* SnGe5N8 in I-4: TASK mean electron mass 0.22 m_e
* tetragonal HfSn3O8 in I-42m, No. 121, P = 2.5 GPa: optB88-vdW mean electron mass 0.24 m_e
* rhombohedral CdPtH6 in R-3, No. 148: HSE06@PBE calculated smallest direct gap 3.322 eV
* ZrTaSiN in R3m: PET-OMat-S (machine-learned potential) (remark: doubtful: it relaxed to a cell whose proportions differ from the given one's by over 8%) volume 14.7 Å³/atom